amorphous SiO2 with 4.1 OH per nm², reaction O-H* + HfCl4 → O-HfCl3* + HCl at a full inhibitor layer of HCOOH (bound by HCOOH + OH* → CHO2* + H2O; 4.1 per nm²), less one molecule per cell,, 1.45 nm² cell, gas at 10 Pa by transition-state theory on HSE06-D3(BJ)//r2SCAN+rVV10 (remark: not checked against measurements; one patch of a glass that a learned potential made; the slab has a lower form; with estimated vibrations) => log10 of the net turnover frequency in s⁻¹ at 150 °C, neglecting competing reactions 3.8, log10 of the net turnover frequency in s⁻¹ at 250 °C, neglecting competing reactions 3.1, log10 of the net turnover frequency in s⁻¹ at 350 °C, neglecting competing reactions 2.5